fluorinated wurtzite ZnO(10-10), with 11.9 F per nm², surface Zn atom (bonded to 2 F and O, and to C of the adsorbate; 1.2 Å below the adsorbate-free surface's top heavy atom) beside reacted AlMe2Cl (split into C2H6Al (on F, O and Zn) and Cl (on Zn)), coverage 0.75 per nm² by r2SCAN on r2SCAN+rVV10 geometries (remark: the surface is metastable, as it has a lower form; other products may be lower) -> ground-state QTAIM charge of Zn 1.34 e, atoms-in-molecules (AIM) charge on Zn with the core vacancy present and its charge counted 1.91 e